Relaxed structures from a DFT study of B on Al's site next to Hf on Al's site in AlN (P63mc)

They can include metastable forms, forms that only their symmetry keeps from distorting, and reference structures, such as a clean host or a free molecule. Many lattices were held, and may come from another functional. Learned potentials proposed many of the starting structures, and made any amorphous part.

A supercell with the defect (78 Al, 1 B, 1 Hf and 80 N atoms, charge -1), relaxed in r2SCAN:
160
Lattice="-12.4285 0 0 6.2142 -5.3817 9.9579 -1.5536 13.4542 0" pbc="T T T"
Al -6.229 1.765 0.021
Al -3.123 1.781 0.001
Al -7.759 4.494 0.002
Al -4.668 4.471 0
Al -12.43 7.179 0.011
Al -9.318 7.179 0.018
Al -6.212 7.178 0.001
Al -1.549 9.85 0.007
Al -7.776 9.859 0.012
Al -4.662 9.869 0.011
Al -12.38 12.465 0.006
Al -9.36 12.511 0.049
Al -6.227 12.553 0.006
Al -3.1 12.555 0
Al -10.867 9.833 0.067
N -9.176 1.976 1.789
N -7.866 -0.976 1.942
N -4.692 -0.923 1.91
N -1.518 -0.911 1.906
N -6.253 1.749 1.919
N -3.153 1.768 1.899
N -0.135 1.852 1.86
N -10.887 4.488 1.901
N -7.73 4.517 1.899
N -4.672 4.465 1.899
N -1.589 4.486 1.895
N -9.288 7.122 1.909
N -0.036 7.124 1.901
N -6.197 7.18 1.901
N -3.125 7.164 1.898
N -10.867 9.619 1.856
N -7.758 9.835 1.905
N -1.569 9.82 1.899
N -4.659 9.866 1.907
N -12.285 12.335 1.889
Hf -10.734 0.871 2.46
Al -4.704 0.873 2.496
Al -1.595 0.892 2.489
Al -6.224 3.551 2.488
Al -3.123 3.567 2.485
Al -0.036 3.616 2.486
Al -9.289 3.681 2.488
Al -10.881 6.295 2.481
Al -7.738 6.287 2.499
Al -4.666 6.263 2.488
Al -1.576 6.27 2.489
Al -9.334 8.944 2.474
Al 0.022 8.944 2.465
Al -6.21 8.969 2.496
Al -3.115 8.955 2.492
Al -7.839 11.62 2.496
Al -1.492 11.592 2.485
Al -4.661 11.656 2.489
Al -7.873 0.823 2.555
B -9.311 -0.984 2.75
N -9.308 -1.698 4.25
N -6.219 -1.796 4.401
N -3.1 -1.792 4.395
N 0.022 -1.785 4.386
N -4.657 0.894 4.395
N -1.556 0.903 4.391
N -9.318 3.601 4.39
N -6.21 3.592 4.39
N -3.106 3.583 4.386
N -0.009 3.604 4.39
N -7.756 6.284 4.402
N -4.661 6.278 4.389
N -1.56 6.282 4.389
N 1.553 6.284 4.388
N -9.301 8.966 4.388
N -6.206 8.971 4.4
N -3.111 8.973 4.395
N -0.01 8.97 4.378
N -7.736 0.935 4.46
N 1.533 0.952 4.531
Al 1.56 9.92 4.825
Al -7.769 -0.875 4.973
Al -4.665 -0.898 4.973
Al -1.538 -0.895 4.969
Al 1.581 -0.89 4.988
Al -9.288 1.817 5.037
Al -6.191 1.808 4.999
Al -3.112 1.791 4.981
Al -0.038 1.83 5.021
Al -7.757 4.492 4.986
Al -4.659 4.484 4.973
Al -1.563 4.497 4.983
Al 1.551 4.496 4.98
Al -9.321 7.182 4.973
Al -6.208 7.18 4.991
Al -3.107 7.177 4.976
Al -0.001 7.186 4.972
Al -7.765 9.864 4.983
Al -4.659 9.867 4.99
Al -1.546 9.866 4.97
N 3.105 -3.562 6.8
N -6.203 -3.593 6.895
N -3.109 -3.59 6.901
N -0.004 -3.588 6.869
N -7.771 -0.898 6.877
N -4.662 -0.891 6.871
N -1.542 -0.892 6.868
N 1.557 -0.903 6.886
N -6.201 1.799 6.894
N -3.105 1.791 6.875
N -0.015 1.809 6.908
N 3.114 1.808 6.918
N -7.767 4.488 6.881
N -4.657 4.475 6.862
N -1.554 4.491 6.879
N 1.552 4.488 6.882
N -9.322 7.173 6.877
N -6.208 7.176 6.894
N -3.106 7.169 6.866
N -0.002 7.177 6.877
Al -3.103 -1.778 7.448
Al 0.01 8.982 7.439
Al 3.087 8.978 7.431
Al -6.214 -1.789 7.459
Al 0.001 -1.802 7.47
Al 3.11 -1.8 7.465
Al -7.757 0.899 7.473
Al -4.656 0.901 7.478
Al -1.558 0.899 7.48
Al 1.55 0.899 7.464
Al -6.209 3.591 7.479
Al -3.106 3.586 7.473
Al -0.005 3.601 7.485
Al 3.108 3.601 7.486
Al -7.767 6.28 7.473
Al -4.649 6.259 7.465
Al -1.558 6.284 7.48
Al 1.551 6.284 7.471
Al -6.212 8.959 7.504
Al -3.097 8.952 7.466
N 4.64 -4.492 9.34
N -3.103 -1.76 9.333
N -4.643 6.23 9.335
N -4.651 -4.505 9.449
N -1.55 -4.522 9.356
N 1.548 -4.49 9.351
N -6.214 -1.787 9.357
N -0.007 -1.814 9.372
N 3.104 -1.807 9.366
N -4.658 0.9 9.374
N -1.548 0.898 9.37
N 1.549 0.886 9.368
N 4.658 0.891 9.368
N -6.226 3.58 9.356
N -3.089 3.573 9.351
N 0.005 3.593 9.377
N 3.1 3.588 9.377
N -7.765 6.27 9.374
N -1.563 6.276 9.382
N 1.552 6.281 9.376
Al -6.253 -3.58 9.938
Al -3.058 -3.548 9.89
Al -4.662 -0.891 9.955
Al 4.653 -0.899 9.956
Al 3.103 1.788 9.956
